Simulation summary

| Compound | Symmetry | Case | Theory | Remark | Calculated energy band gap [eV] | measured |
|---|---|---|---|---|---|---|
| NaCaCdInBr₆ | No. 146 | - | r²SCAN+rVV10 | - | 2.7 | - |
| MgS2 | Pa-3 | +1% biaxial strain in the (001) plane | GW (G₀W₀@r²SCAN) | doubtful: the step to a band edge, which was taken from another method's bands, may not hold here | 4.2 | - |
| HfIrPdIn | No. 216 | - | HSE12s+SOC | - | 0.0 | - |
| MgHgZn₂S₄ | No. 160 | +2.4% (0001) biaxial strain, out-of-plane dimension fixed | r²SCAN+D4 | - | 1.3 | - |
| 1T-niobium ditelluride | - | +2.25% axial strain along [112̄0] at fixed cross-section | optB86b-vdW | - | 0.0 | unstrained NbTe2 (phase not stated): band gap 0 eV (metallic, no gap) |
| SrCaPtAl | R3m | - | DFT (PBEsol) | - | 0.0 | - |
| ScGaAl₂N₄ | No. 111 | - | hybrid DFT (HSE06) | - | 4.3 | - |
| Rb₂YScSe₄ | No. 10 | - | DD-r²SCANH | - | 3.1 | - |
| In2ScAlAs4 | R3m | on the lattice of In2GaAlAs4 | hybrid DFT (HSE06) | - | 1.6 | - |
| HfW₂SiC₄ | No. 156 | - | HSE12 | - | 0.0 | - |
| Sc₄La₃BiO₁₂ | No. 1 | - | DFT (r2SCAN) | - | 3.9 | - |
| ScHfAu₂ | No. 225 | - | DFT (LDA) | - | 0.0 | - |
| Mg₂ZnO₃ | No. 63 | - | hybrid DFT (HSE06) | - | 3.8 | - |
| Cu3Si | Cmmm | - | hybrid DFT (HSE06) | - | 0.0 | - |
| MgAg2SiSe4 | I-4 | - | HISS | - | 2.7 | - |
| InAlPSb | No. 26 | - | HISS+SOC | - | 1.5 | - |
| bismuth phosphate | No. 63 | 8 GPa | hybrid DFT (HSE06) | - | 5.2 | BiPO4 (phase not stated) at ambient pressure: band gap 3.85 eV |
| ScHf₂Cu₃ | No. 123 | - | DFT (LDA) | - | 0.0 | - |
| GaAl2BAs4 | Pm | - | DFT (LDA) | - | 0.7 | - |
| Pb₂Zn₂SeSTe₂ | No. 6 | using the Pb₂Sn₂SeSTe₂ cell parameters | DD-RSH-CAM+SOC | doubtful: a control may not isolate what it is meant to, or may not be quite as described | 0.9 | - |
| TiZn | No. 123 | - | vdW-DF2 | - | 0.0 | - |
| Ni₂Cu₃ | No. 164 | - | hybrid DFT (HSE06) | - | 0.0 | - |
| CaSnTe₂ | No. 123 | -4.5% biaxial strain parallel to (001) | DFT (PBEsol) | - | 0.0 | - |
| TaW₃Mo₄ | No. 47 | +1.5% biaxial strain parallel to (100) | LAK | - | 0.0 | - |